Calculated properties

Crystal; Space group; System; Functional; Remark; Result
acid-assisted hydrolytic rupture of the Si–Cl bond in Si(SiH₃)₃–Cl (a cluster mimicking halogen-etched silicon) by the H₃O⁺ ion in aqueous media; -; microsolvated with 1 extra H2O, 1 mol·L⁻¹ etchant, adduct-free direct route; DLPNO-CCSD(T)/CBS//B3LYP-D4 plus ωB97M-V/SMD solvation; "this method missed its lab check; with so few waters the separated reactants lie too high, so the etchant seems too reactive"; ΔG_RC relative to isolated reactants (T = 25 °C) 36.9 kJ mol⁻¹
hydroxylated α-Al₂O₃(0001) surface with 15.3 bridging OH groups per nm²; -; band of the Si-O stretch of O bonded to two Al and Si (one mode per cell) at the reacting site after the step O-H* + SiPh(OMe)3 → O-SiPh(OMe)2* + MeOH, 1.4 nm² surface cell; GGA-PBEsol; "not checked against measurements; the product may have lower forms"; out-of-plane IR intensity per cell 150 km/mol
bare θ-TaN(0001), ending in Ta; -; "surface Ta atom (bonded to 3 N, and to F of the adsorbate; 0.1 Å above the adsorbate-free surface's top heavy atom; one of 5 alike) beside reacted MoF6 (split into F4Mo (on Ta) and 2 × F (on Ta)), at a coverage of 1.12/nm²"; PBEsol ΔSCF on r2SCAN+rVV10 geometries; "its lab check passed, but had no case like this; the surface is metastable, as it has a lower form; its calibration, in a metal, may not carry over; other products may be lower"; binding energy of the Ta 4f7/2 photoemission line (zero at the Fermi level, calibrated using one measured line) 23.00 eV
Cd-substituted InAlP₂ (P-4m2, 3.12% of Al atoms replaced, dopant density 3.4×10²⁰ cm⁻³); -; ordered alloy, periodically repeated neutral dopants, lattice constants fixed at the undoped r2SCAN values, no SOC; r²SCAN; not checked against measurements; "shift caused by doping in the lowest of the levels split from the top of the valence band -0.328 eV; VBM spectral weight (lowest split component) 8 %; change in energy with doping of the next-to-lowest level arising from valence band edge splitting 0.059 eV; SW of the 2nd-lowest VBM sublevel 90 %"
Zr₃Al; Pm3̄m; randomly distributed Zr_Al substitutional defects, Al-site fraction 23%, overall site fraction 5.8/100, no phonons, direction-averaged; PBEsol + Kubo-Greenwood; -; "residual (zero-temperature) resistivity 75.6 μΩ·cm; residual resistivity per unit defect concentration 13 μΩ cm per % of sites"
gaseous Ta(OH)3I2; -; -; ωB97X-D3(BJ); -; electric dipole moment 1.55 D
hafnium carbide; Fm3̄m; vacancy-assisted Ge migration, replacing hafnium, with a hafnium-site vacancy as its partner; r²SCAN; "not checked against measurements; activation energies built on it missed their lab check"; "migration energy for three-dimensional diffusion 5.09 eV; peak energy of the highest impurity–vacancy exchange step, measured from the most strongly bound impurity–vacancy pair 1.83 eV"
Si(100)-(2×1), with one OH and one H on each dimer, and every OH on the same side of the row, then modified (OH replaced by Cl: 0.8 per nm²); -; recoil ejection of SiCl from the surface, kick along the outward normal to the group SiCl as a whole, which has 3 Si-Si bonds to the surface and whose Si lies 2.10 Å below the highest atom, 1.18 nm² cell at 0 K; HSE06 on r2SCAN geometries; the same calculation in r2SCAN missed its lab check on differences between elements' cohesive energies; unrelaxed removal energy of neutral SiCl (all atoms fixed) 6.45 eV
gas-phase ligand exchange TaCp(CO)4 + AlH3 → TaH(CO)4 + AlH2Cp; -; -; ωB97X-D3(BJ); -; "298 K reaction entropy at 1 bar 37.2 J/(mol K); ZPE correction to ΔH_rxn -2.2 kJ mol⁻¹"
the gas-phase oxidative addition Ru(CH2CHCHCH2)(CO)2 + CH4 → RuH(CH2CHCHCH2)(CH3)(CO)2; -; -; PBE0-D3(BJ)//ωB97X-D3(BJ); "the same calculation in ωB97M-V missed its lab check on transition metals' reaction enthalpies; a species has a lower, rearranged form; the path may end in a higher isomer of the product"; reaction enthalpy ΔH_r (298 K) 37.2 kJ mol⁻¹
BN; F-43m; vacancy of B next to interstitial H, charge +1, spin 3/2, about C3v symmetry, nucleus: B with 4 N at 1.53 to 1.57 Å, 1.53 Å from the atom with the most spin, mean of 6 alike; r2SCAN on HSE06 geometries; "a state with opposed spins is lower; not HSE06's ground state; in a test radical the isotropic part was over 25% off the all-electron value"; "¹¹B isotropic HFCC -7.70 MHz; ¹¹B anisotropic hyperfine constant b (A∥ = a + 2b) 0.92 MHz"
the reaction SiCH3* → CH3* + Si* on Mo/Si-terminated tetragonal MoSi2(110); -; -; harmonic transition-state theory on optB88-vdW//rev-vdW-DF2; the same calculation in rev-vdW-DF2 missed its lab check on barriers; "log10 of the rate constant of the forward reaction in s⁻¹ at 200 °C 1.2; log10 of the rate constant of the forward reaction in s⁻¹ at 300 °C 3.1; log10 of the rate constant of the forward reaction in s⁻¹ at 400 °C 4.5; base-10 logarithm of the per-site reverse rate constant in s⁻¹ at 300 °C and unit coverages 8.0"